{"compound": "oxygen vacancy containing two hydrogen atoms, low-density amorphous InGaZnO4, 4.75 g/cc", "system": "mean over sites", "method": "HSE06 + transition-state theory with r2SCAN prefactors", "remark": "a learned potential made the glass; not checked against measurements; a larger cell would probably lower r2SCAN's barrier at some sites", "log10 of the rate per second for two metal-bound H converting to H2, lowest-barrier path, charge 0, at 100 °C": -5.3, "log10 of the rate per second for two metal-bound H converting to H2, lowest-barrier path, charge 0, at 250 °C": 0.0, "log10 of the rate per second for two metal-bound H converting to H2, lowest-barrier path, charge 0, at 400 °C": 3.0}
{"compound": "amorphous indium gallium zinc oxide (In:Ga:Zn = 2:1:1 in atomic ratio) with interstitial oxygen", "system": "mean over sites", "method": "DD-PBE0 + transition-state theory with r2SCAN prefactors", "remark": "a learned potential made the glass; not checked against measurements; it may sooner change its charge at most sites; a lower hop is often missed", "decimal logarithm of the per-second rate at which the extra oxide ion moves on over the lowest barrier, charge -2, at 100 °C": 0.6, "decimal logarithm of the per-second rate at which the extra oxide ion moves on over the lowest barrier, charge -2, at 250 °C": 4.2}